Simulation summary

crystal, case, method, net spin on the atom (in its Voronoi cell) [electrons], net s spin on the atom (in its PAW sphere) [electrons], net p spin on the atom (in its PAW sphere) [electrons], net d spin on the atom (in its PAW sphere) [electrons]
Si, "interstitial carbon, charge +1, spin 1/2, about C2v symmetry, nucleus: Si with 1 C at 1.77 Å and 2 Si at 2.29 Å, 1.77 Å from the atom with the most spin", HSE06, 0.009, -0.004, -0.011, 0.016